Calculated properties

Ca2Zn2SiGe(11-20) [P-6m2], slab thickness = 6.3 Å | r2SCAN+D3(BJ) | DOS within ~0.2 eV of E_F: 0.472 states/eV per atom
CaRh2Al2(100) [P4/mbm], slab thickness = 11.1 Å | BEEF-vdW | DOS within ~0.2 eV of E_F: 0.416 states/eV per atom